| formula | space group | system | theory | remark | result |
|---|---|---|---|---|---|
| AlTi | P4/mmm | glide on (111) with slip vector 1/6[11-2], normal strain of +3% across the plane (positive = tensile), σ⊥ held at the resulting value and its work included | r2SCAN | not checked against measurements | ideal shear strength (atoms relaxed only normal to the slip plane) 4.15 GPa |
| CHf | Fm-3m | glide on (111) with slip vector 1/6[-1-12] | r2SCAN | not checked against measurements | ideal shear strength (atoms relaxed only normal to the slip plane) 26.76 GPa; generalised stacking fault energy at complete slip, with relaxation restricted to the normal direction 2934 mJ/m² |